DFT-PBEsol gives SeMoO₆ (P6/mmm) (lattice fixed to that of WMoO₆) a calculated band gap of 0.0 eV.